DFT results

Crystal	Space group	Theory	Result
kuksite (Pb3Zn3(TeO6)(PO4)2)	-	r2SCAN	elastic modulus c11 124 GPa; elastic modulus c12 57.2 GPa; elastic modulus c13 68.4 GPa; elastic modulus c33 148 GPa; elastic modulus c44 34.3 GPa; elastic modulus c14 -2.0 GPa
Mn2VO9	P2_1, No. 4	r²SCAN+U+rVV10 and HSE06	elastic modulus c11 82.5 GPa; elastic modulus c12 21.0 GPa; elastic modulus c13 19.0 GPa; elastic modulus c22 33.0 GPa; elastic modulus c23 12.7 GPa; elastic modulus c33 46.3 GPa
Ho(CH3ON)2(HCO2)3	C2	r2SCAN	elastic modulus c44 13.5 GPa; elastic modulus c55 11.8 GPa; elastic modulus c66 24.2 GPa; elastic modulus c15 1.0 GPa; elastic modulus c25 -0.8 GPa; elastic modulus c35 -2.2 GPa
DyAgSe2	P212121	r2SCAN	elastic modulus c11 80.8 GPa; elastic modulus c12 38.8 GPa; elastic modulus c13 44.9 GPa; elastic modulus c22 82.5 GPa; elastic modulus c23 47.7 GPa; elastic modulus c33 99.9 GPa